Computed values

unsupported 6-cation-layer ZrO2 (001) slab cleaved from the monoclinic P21/c phase, in-plane cell optimized, areas taken as A0 (as cut), no surface passivation by r²SCAN+rVV10 (remark: not checked against measurements; the film left that phase as it relaxed, and what it became depends on the search) -> average bond length in cation layer 1 from the surface (averaged over both surfaces) 2.075 Å, average bond length in cation layer 2 from the surface (averaged over both surfaces) 2.120 Å, average bond length in cation layer 3 from the surface (averaged over both surfaces) 2.130 Å
freestanding Hf0.5Zr0.5O2 membrane with (101) faces and 8 cation layers, derived from the polar oIII polymorph (Pca2_1), [001] polar axis, layer-by-layer Hf/Zr ordering, biaxial strain ε = +1.5%, adsorbate-free by r²SCAN+rVV10 (remark: not checked against measurements; it may have no barrier to the lower form; only metastable) -> mean cation–anion bond length in cation layer 1 (numbered from the positively polarized face) 2.057 Å, mean cation–anion bond length in cation layer 2 (numbered from the positively polarized face) 2.135 Å, mean cation–anion bond length in cation layer 3 (numbered from the positively polarized face) 2.142 Å, mean cation–anion bond length in cation layer 4 (numbered from the positively polarized face) 2.132 Å, mean cation–anion bond length in cation layer 5 (numbered from the positively polarized face) 2.128 Å, mean cation–anion bond length in cation layer 6 (numbered from the positively polarized face) 2.138 Å
free-standing HfO2 slab (parent phase: non-polar orthorhombic Pbcn, orientation: (100), cation layers: 4), indexed with a = 4.9 Å, b = 5.7 Å, c = 5.2 Å, no adsorbates by r²SCAN+rVV10 (remark: not checked against measurements) -> average bond length in cation layer 1 from the surface (averaged over both surfaces) 2.010 Å, average bond length in cation layer 2 from the surface (averaged over both surfaces) 2.080 Å